| formula | symmetry | system | method | calculated maximum gap around the Fermi energy [eV] | calculated gap between the highest occupied and lowest unoccupied levels [eV] |
|---|---|---|---|---|---|
| AuI | Fddd | - | DFT-HSE06 | 2.688 | 2.688 |
| Ga2Al2PAs3 | Cm | selenium dopant on an arsenic site (site 4 of 4), sublattice concentration 1/12 | MVS | 2.067 | 0.000 |